Simulation summary

| Crystal | Symmetry | Case | Method | Total energy per atom referenced to zero strain [meV atom⁻¹] | Uniaxial normal stress (compression negative) [GPa] |
|---|---|---|---|---|---|
| Cs2OsO2F4 | No. 12 | uniaxial ε_[001] = +2.4%, ε_⊥ = 0 | DFT-PBEsol | 0.852 | 0.581 |